Computed values

* MgNi$_{2}$Cu$_{3}$ [R$\bar{3}$m], (0001) surface plane, 12.5 Å film: MACE-MPA-0 (machine-learned potential) surface energy σ 1.03 J m⁻²
* Zr3TiN4 [I4/mmm], neutral Zr vacancy (site 1 of 2), 32-atom cell: r2SCAN meta-GGA DOS within ~0.4 eV of E$_{F}$ 0.336 states/eV per atom
* ordered VTa$_{0.5}$Nb$_{0.5}$O$_{4}$ [Immm]: SCAN+rVV10 DOS within ~0.4 eV of E$_{F}$ 0.351 states/eV per atom, spin polarization near the Fermi level 93.48 %, maximum local spin moment 1.805 μ_B
* TaW$_{2}$Mo [Immm], (010) surface plane, 4.5 Å film: r²SCAN+SOC surface energy σ 3.21 J m⁻²
* NiAg2Cu2Ir2 [Cm]: HSE06 hybrid DFT E$_{form}$ 0.41 eV per atom
* ordered In$_{0.5}$Ga$_{0.25}$Al$_{0.25}$As [I$\bar{4}$2m], Sn$_\text{Ga}$, 1 in 5: DFT (PBEsol) (remark: doubtful) substitution energy E$_{sub}$ 0.83 eV
* Co$_{2}$NiAl$_{3}$ [P3m1], (11$\bar{2}$0) surface plane, 5.4 Å film: HSE06 hybrid DFT DOS within ~0.2 eV of E$_{F}$ 0.287 states/eV per atom, spin polarization near the Fermi level 35.96 %, maximum local spin moment 2.072 μ_B
* WAlO$_{4}$ [C2/m], Zn$_\text{Al}$, 1 in 8: HSE06 hybrid DFT theoretical widest gap in the density of states around E$_{F}$ 1.277 eV, theoretical energy of the lowest unoccupied state relative to the highest occupied state 0.000 eV
* BaPt2Au3 [P6/mmm]: SG4 average volume per atom 20.2 A^3/atom
* K$_{3}$ZrNb$_{2}$O$_{9}$ [P$\bar{3}$m1], neutral Zr$_\text{i}$, 30-atom cell: HSE06 hybrid DFT DOS within ~0.4 eV of E$_{F}$ 0.176 states/eV per atom
* ordered AlP$_{0.5}$As$_{0.25}$Sb$_{0.25}$ [P3m1], (11$\bar{2}$0) surface plane, 10.0 Å film: r2SCAN meta-GGA theoretical E$_{g}$ 1.39 eV
* Rb2PdH4 [I4/mmm], (100) surface, 9.0 Å film: HSE06 hybrid DFT surface energy σ 0.22 J m⁻²
* TaSn3S4Se4 [Pm], sheet, 2 layers: rVV10 (remark: doubtful) DOS within ~0.2 eV of E$_{F}$ 0.249 states/eV per atom
* Y$_{3}$Sc$_{2}$InN$_{6}$ [P2/m], S$_\text{N}$ (next to 2 Sc and 4 Y), 1 in 12: r2SCAN meta-GGA a-axis lattice constant 4.842 Å, lattice parameter b 4.735 Å, c-axis lattice parameter 7.728 Å, average of the 6 shortest interatomic distances from the doping site 2.556 Å, atomic volume change ΔΩ/Ω$_{0}$ 5.116 %
* RbCl2 [I4/mmm], neutral Rb interstitial, 30-atom cell, Rb-rich: DFT (PBEsol) defect formation enthalpy ΔH$_{f}$ -1.51 eV
* Pt2Ag3 [R-3m], (10-11) surface, 4.8 Å film: HSE12s DOS within ~0.2 eV of E$_{F}$ 0.343 states/eV per atom